1. HfZrO4 (#2), lithium interstitial defect, alloy with ordered site occupancies: DD-RSH-CAM (remark: this charge state isn't settled) dNN(Li–O) at q = -1 1.82 Å
2. reaction of adsorbed cyclo[C(C(CH)(CH3))CHCHC(CH3)CHCH] with adsorbed O to adsorbed cyclo[C(C(CH)(CH3))CHCHC(CH2)CHCH] and OH on Ru(10-11): optB88-vdW//rev-vdW-DF2 (remark: not checked against measurements) reaction energy with each species adsorbed separately 0.17 eV
3. ionizing electron–Zn(OH)2 collision producing Zn(OH) + OH⁺ + 2e in the gas phase: CCSD(T)//ωB97X-D3(BJ) (remark: not checked against measurements) thermochemical threshold at 0 K 17.27 eV
4. monoclinic Ga2O3, manganese interstitial defect, in the lowest-energy configuration along its migration path: HSE06 (remark: a rival form or path lies close; the supercell may bias an open shell's anisotropy; not checked against measurements) P_min (q = +2, EF at VBM), lowest principal value of the elastic dipole tensor Pij (P > 0 for expansion) 12.1 eV, median eigenvalue of Pij for q = +2 and EF = Ev (positive = lattice expansion) 19.7 eV, maximum eigenvalue of the elastic dipole tensor Pij for q = +2 and EF = E_VBM (positive = expansive) 27.7 eV
5. gas-phase dissociative ionization e⁻ + MgCl(OMe) → MgCl⁺ + OCH3 + 2 e⁻: B2GP-PLYP-D3(BJ)//ωB97X-D3(BJ) (remark: not checked against measurements) thermochemical threshold at 0 K 11.78 eV
6. a free-standing (-111) film of 5 cation layers cut from monoclinic (P21/c) ZrO2, with 4 HF taken up on each face per 44 Å² cell: r2SCAN+rVV10 (remark: not checked against measurements; sensitive to the arrangement of H; the k-mesh can miss a band edge) ionization energy averaged over both surfaces 6.81 eV, mean electron affinity of the two faces 2.52 eV, calculated VBM–CBM gap (counting any surface states) 4.30 eV
7. α-Al2O3, carbon atom occupying an oxygen lattice site neighboring a carbon atom occupying an aluminum lattice site, charge +3, atom: O with 1 C at 1.38 Å and 2 Al at 1.91 to 2.12 Å, 1.4 Å from the defect: r2SCAN ΔSCF (remark: such values missed their lab check) O 1s core-level binding energy shift from the defect-free crystal 2.65 eV, O 1s initial-state CLS vs. defect-free bulk 2.75 eV, final-state contribution to the O 1s core-level shift relative to the perfect crystal -0.10 eV
8. interstitial H near the interface of nitrided SiO2 on 4H-SiC(11-20), 1.5 Å into the 4H-SiC from interface 2, bonded to 1 N at charge +1, bonded to 2 Si at charge -1: TASK (remark: one site in one model; its depth differs with its charge; the same calculation in HSE06 missed its lab check) spacing of the (q/q−1) and (q+1/q) charge transition levels, U_eff = ε(q/q−1) − ε(q+1/q), at q = 0 0.04 eV
9. gaseous SiH2F(NsBu2), name: (di-sec-butylamino)fluorosilane: ωB97M-V//ωB97X-D3(BJ) weight of N-centered 2p orbitals in the vertical-ionization hole orbital 67 %, weight of C-centered 2p orbitals in the vertical-ionization hole orbital 18 %, weight of Si-centered 3p orbitals in the vertical-ionization hole orbital 4 %, √⟨r²⟩ of the orbital emptied upon vertical ionization 1.7 Å
10. Si(OH)2-Si bond cleavage on model Si(100) (edge of a Si10 cage, H caps, etchant: F⁻, solvent: water), explicit solvation by 3 further H2O, 1 mol dm⁻³ etchant, by an associative mechanism: PBE0-D3(BJ)/SMD//B3LYP-D4 (remark: this method missed its lab check) Gibbs free energy of the reactant complex relative to the separated reactants at 25 °C 7.5 kJ mol⁻¹, relative Gibbs energy of TS1 (Si-F formation, 25 °C, separated reactants taken as zero) 41.2 kJ mol⁻¹, free energy of intermediate 1 (adduct) at 25 °C with respect to the separated reactants 30.2 kJ mol⁻¹, ΔG_TS2 (Si-Si breaking, T = 25 °C, relative to the free reactants) 33.1 kJ mol⁻¹, Gibbs energy of the 2nd intermediate with respect to the infinitely separated reactants at 25 °C (bond ruptured, new group attached to the centre) 11.2 kJ mol⁻¹, Gibbs free energy of TS3 (H transfer) relative to the separated reactants at 25 °C 21.9 kJ mol⁻¹
11. substitutional As on the S site in freestanding 2H-WS2 monolayer: HSE06 q at EF = E_VBM + Eg/2 -1 e, largest stable q (signed) 0.00 e, minimum stable defect charge q_min -1 e
12. gas-phase dissociative ionization e⁻ + V(NMe2) → V⁺ + NMe2 + 2 e⁻: CCSD(T)//ωB97X-D3(BJ) (remark: not checked against measurements) thermochemical threshold at 0 K 9.84 eV
13. fcc-Cu(111)/bcc-Mo(110) (4 ML)/fcc-Cu(111) junction, stacking sequence from the bottom, 10:8:10 surface-cell match, coherency strain at most 1.1%, relative azimuthal rotation of close-packed rows between neighbours 6° then 6°, untwinned leads of identical orientation: r²SCAN (remark: this method missed its lab check; an idealized interface) interfacial adhesion energy between the Mo and the upper Cu 3.59 J/m2
14. the gas-phase reaction HCl + Si(OH)3(Si(OH)3) → SiH(OH)3 + SiCl(OH)3, second reactant: a molecular model of an oxygen vacancy, which is an Si-Si bond; surface modeled: silica: ωB97X-D3(BJ) ΔSr(T = 298 K, P = 1 bar) 35.6 J/(mol K), ΔZPE of reaction 4.6 kJ mol⁻¹
15. gas-phase dissociation HfCp2Cl → HfCp2 + Cl: r2SCAN-D4//ωB97X-D3(BJ) (remark: not checked against measurements; a ground state's spin is unsure) ΔE_diss(0 K) 5.42 eV
16. amorphous RuO2 film on Ru(0001) bearing 3.8 OH/nm² (model of the native oxide on Ru), reaction MoOF4 → MoOF3* + F*, cell footprint 1.57 nm²: rev-vdW-DF2//r2SCAN+rVV10 (remark: r2SCAN+rVV10 missed its lab check on barriers; a structure isn't fully relaxed; its electronic state is in doubt; one patch of a glass that a learned potential made) transition-state energy relative to the separated reactants -0.71 eV
17. AlEt3 adsorbed on bare Cu(111), non-dissociative adsorption, θ = 1.14 nm⁻²: rev-vdW-DF2 shortest interfacial Al-Cu bond, adsorbate Al to substrate Cu 2.56 Å
18. HfF3⁺ + NH2 + 2e⁻ channel in electron ionization of gas-phase HfF3(NH2): CCSD(T)//ωB97X-D3(BJ) (remark: not checked against measurements) thermochemical threshold at 0 K 12.65 eV
19. SiF2CH3* → CH3* + SiF2* on Si-terminated PtSi(011) (lattice parameters b < a < c): optB88-vdW//rev-vdW-DF2 (remark: not checked against measurements) reaction energy with each species adsorbed separately -0.22 eV
20. gas-phase dissociative ionization e⁻ + AlCl2(NEt2) → AlCl2 + NEt2⁺ (rearranged) + 2 e⁻: ωB97M-V//ωB97X-D3(BJ) (remark: not checked against measurements) thermochemical threshold at 0 K 9.10 eV
21. interstitial H in a non-crystalline In-Ga-Zn mixed oxide (In:Ga:Zn = 1:4:1 by moles of metal), 174-atom supercell, sample 3, EF at the CBM, referenced to ½H2: HISS (remark: a learned potential made the glass; the activation energy is too high, to judge by measurements) ΔEf(min) + ΔEm(long-range) for charge state +1 1.36 eV
22. gas-phase reaction Pt(CH3)3Cp → Pt(CH3)Cp + C2H6: CCSD(T)//PBE0-D3(BJ) (remark: not checked against measurements; a ground state's spin is unsure) ΔH_rxn at 298 K 96.8 kJ mol⁻¹
23. clean NiAl(110), C atom (bonded to H, N and C; one of 2 alike) of intact adsorbed pyridine, coverage 1.08 × 10¹⁴ cm⁻²: PBEsol ΔSCF on r2SCAN+rVV10 geometries (remark: its lab check passed, but had no case like this) C 1s core-level binding energy relative to EF (calibrated against one experimental peak) 285.30 eV
24. hydroxylated monoclinic HfO2(001), with 7.6 bridging OH per nm², reaction O-H* + MoO2Cl2 → O-MoO2Cl* + HCl (first ligand exchange), 1.06 nm² cell: ωB97M-V//r2SCAN+rVV10 (remark: not checked against measurements) E_ads before reaction (negative = bound) -2.11 eV, energy of reaction between isolated reactants and isolated products -1.54 eV, reaction energy from separated reactants to adsorbed products, before desorption -1.85 eV, energy of desorption of the gaseous product 0.31 eV
25. gaseous GaMe2(SiMe3), name: dimethyl(trimethylsilyl)gallium: ωB97M-V//ωB97X-D3(BJ) (remark: not checked against measurements) vertical ionization energy 8.28 eV, AIE 7.46 eV, adiabatic electron affinity EA_ad 0.16 eV, VDE of the anion 0.83 eV
26. SiCl2I(a) → SiCl2(a) + I(a) on the Si-terminated (10-12) face of NbSi2: RPBE//rev-vdW-DF2 forward activation barrier from the adsorbed reactant 0.09 eV
27. amorphous SiO2 with 4.1 OH per nm², reaction Ru(cymene)(chd) → Ru(cymene)* + chd (with further changes of bonds; Ru(cymene)(chd) = (1,3-cyclohexadiene)(p-cymene)ruthenium), 1.45 nm² cell, gas at 10 Pa: transition-state theory on r2SCAN+rVV10 (remark: this method missed its lab check on sticking probabilities; a lower path may exist; one patch of a glass that a learned potential made; other bonds change too; the adsorbed product is no minimum; the products lie above the transition state; the saddle may be that of another motion; the slab has a lower form; with estimated vibrations) log10 of the site-normalized net reaction rate in s⁻¹ at 150 °C, with competing channels neglected -10.8, log10 of the site-normalized net reaction rate in s⁻¹ at 250 °C, with competing channels neglected -8.9, log10 of the site-normalized net reaction rate in s⁻¹ at 350 °C, with competing channels neglected -7.7, log10 of the site-normalized net reaction rate in s⁻¹ at 450 °C, with competing channels neglected -6.9
28. surface reaction CH3NCH2_ads → CH3NCH_ads + H_ads on TiN(100), N/Ti termination: harmonic transition-state theory on rev-vdW-DF2 (remark: this method missed its lab check on barriers) 200 °C forward rate constant, log10(k/s⁻¹) 1.2, 300 °C forward rate constant, log10(k/s⁻¹) 3.0, 400 °C forward rate constant, log10(k/s⁻¹) 4.3, 300 °C reverse rate constant per site at unit coverages, log10(k/s⁻¹) 8.3, base-10 logarithm of the reactive sticking coefficient at 300 °C -5.1
29. near-interface Si_Ga plus H in an a-HfO2/a-InGa3Zn2O8 stack, 3.0 Å from interface 1 on the amorphous InGa3Zn2O8 side: r²SCAN (remark: one site in one model; not checked against measurements) binding energy of H relative to interstitial H at 4.9 Å into the amorphous InGa3Zn2O8, positive for bound, EF at the a-InGa3Zn2O8 VBM 0.04 eV, Eb (positive if bound) vs. interstitial H 4.9 Å into amorphous InGa3Zn2O8, EF at mid-gap of amorphous InGa3Zn2O8 0.04 eV, binding energy versus interstitial H 4.9 Å into amorphous InGa3Zn2O8, positive if bound, n-type limit with EF at the a-InGa3Zn2O8 CBM 0.04 eV
30. bare wurtzite ZnO(10-10), etch step CH2F2(g) → CH2F (on 1 O and 1 Zn) + F (on 1 Zn) (CH2F2 breaking its C-F bond), 1.34 nm² cell: r2SCAN+rVV10 (remark: not checked against measurements) barrier height ΔE‡ above the adsorbed pre-reaction complex 1.49 eV, transition-state energy relative to the separated reactants 0.77 eV, Ea,rev 2.40 eV
31. beta-Si3N4 (P63/m), O on N's site next to O on N's site, charge 0, on the N site with 3 Si at 1.73 to 1.74 Å, atom: Si with 1 O at 1.61 Å, 2 N at 1.73 to 1.74 Å and 1 Si at 2.27 Å, 1.6 Å from the defect: PBEsol ΔSCF on r2SCAN geometries (remark: such values missed their lab check; the frozen core may make Si's shifts 10 to 20% too large) Si 2p core-level binding energy shift from the defect-free crystal -0.60 eV
32. TaC (#225), aluminum diffusion via vacancies, substitutional on the Ta site, paired with V_Ta: RPBE on r2SCAN geometries (remark: not checked against measurements; activation energies built on it missed their lab check) activation energy for migration in three dimensions 4.80 eV, peak energy of the highest impurity–vacancy exchange step, measured from the most strongly bound impurity–vacancy pair 2.02 eV